Simulation summary

According to r2SCAN+D3(BJ), the (001) S3Sc2 surface (Fddd) (5.5 Å thick layer) has an E_vac − E_VBM of 5.57 eV.
According to HSE06, the (11-20) surface of Ca3SeC3 (P-6m2) (4.0 Å film) has an E_vac − E_VBM of 3.37 eV.
At the AM05 level, the (001) Na3NbSe4 surface (I-43m) (14.7 Å thick layer) shows an E_vac − E_VBM of 5.63 eV.
At the r2SCAN level, a neutral Y vacancy (V_Y) in a sheet of BrHIY (36-atom simulation cell) (remark: doubtful) shows an E_vac − E_VBM of 6.09 eV.
At the PBEsol level, the (11-20) BrCsF6 surface (R-3m) (8.6 Å thick layer) shows an E_vac − E_VBM of 7.94 eV.
At the PBEsol level, the (110) surface of Na2AgCl3 (I4/mmm) (11.1 Å film) shows an E_vac − E_VBM of 5.19 eV.
According to rev-vdW-DF2, a sheet of SbGaSe2Te (Pm) (1 layer) (remark: doubtful) has an E_vac − E_VBM of 5.61 eV.
According to r2SCAN-L, the (111) H6Na2Pd surface (Fm-3m) (4.2 Å thick layer) has an E_vac − E_VBM of 5.81 eV.
At the HSE06 level, the (11-20) CoLa2O6Rh surface (R-3) (8.4 Å thick layer) shows an E_vac − E_VBM of 5.93 eV.
At the r2SCAN level, the (010) NbO4Y surface (P2/c) (5.4 Å thick layer) shows an E_vac − E_VBM of 7.33 eV.
According to HSE06, the (001) CsNbTe4Tl2 surface (I-42m) (13.5 Å thick layer) has an E_vac − E_VBM of 5.78 eV.
According to r2SCAN, the (11-20) CsF6Re surface (R-3) (8.0 Å thick layer) has an E_vac − E_VBM of 6.09 eV.
According to PBEsol, the (001) Se3TaTl surface (Pnma) (7.4 Å thick layer) has an E_vac − E_VBM of 5.04 eV.
According to HSE06, the (11-20) CuSe2Y surface (P3m1) (4.0 Å thick layer) has an E_vac − E_VBM of 5.78 eV.
According to PBEsol, the (010) surface of Hg2Zn3S4Se (Cm) (7.9 Å film) has an E_vac − E_VBM of 5.82 eV.
According to HISS, the (11-20) Ca2SnTe3 surface (P-3m1) (8.9 Å thick layer) has an E_vac − E_VBM of 4.83 eV.
At the PBEsol level, a (010) film of MgCdHgS3 (about 8 Å thick ({100} on the underlying tetragonal axes)) shows an E_vac − E_VBM of 5.91 eV.
At the SG4 level, the (110) Br6Fr2KY surface (Fm-3m) (16.5 Å thick layer) shows an E_vac − E_VBM of 6.07 eV.
At the HSE06 level, the (010) surface of Rb2TiF5 (Immm) (12.6 Å film) shows an E_vac − E_VBM of 3.61 eV.
At the HSE06 level, the (11-20) ordered SrAuP0.5As0.5 surface (P-6m2) (6.6 Å thick layer) shows an E_vac − E_VBM of 4.16 eV.
At the PBEsol level, the (001) surface of Mg3SSe2 (Immm) (11.4 Å film) shows an E_vac − E_VBM of 5.02 eV.
At the MGGAC level, a two-dimensional (2D) nanosheet of BiInSb2Te6 (Pm) (layer count 1) (remark: doubtful) shows an E_vac − E_VBM of 5.43 eV.
According to r2SCAN, the (110) F6TaTl surface (Fm-3m) (10.0 Å thick layer) has an E_vac − E_VBM of 8.23 eV.
At the HSE06 level, the (11-20) surface of InAl4As4Sb (R3m) (6.2 Å film) shows an E_vac − E_VBM of 5.54 eV.
At the HSE06 level, a film with its surfaces parallel to the (001) planes of I2In (thickness ≈ 11 Å) shows an E_vac − E_VBM of 6.31 eV.
According to LDA, the (100) AuI4K5 surface (I4/mmm) (9.8 Å thick layer) has an E_vac − E_VBM of 5.07 eV.
According to r2SCAN, the (11-20) Br6Li2RbSb surface (R-3) (10.3 Å thick layer) has an E_vac − E_VBM of 6.68 eV.
According to LDA, the (100) surface of GaAl2P2Sb (I-4m2) (10.0 Å film) has an E_vac − E_VBM of 4.99 eV.
According to PBEsol, the (001) surface of KMnO4 (Pnma) (7.4 Å film) has an E_vac − E_VBM of 7.66 eV.
At the mBEEF level, the (11-20) Se2SmTl surface (R-3m) (4.2 Å thick layer) shows an E_vac − E_VBM of 5.18 eV.
According to r2SCAN, the (111) surface of Mg2Si (Fm-3m) (11.0 Å film) has an E_vac − E_VBM of 3.39 eV.
According to PBEsol, the (10-10) Po3Ra2Sr surface (P-3m1) (8.7 Å thick layer) has an E_vac − E_VBM of 4.26 eV.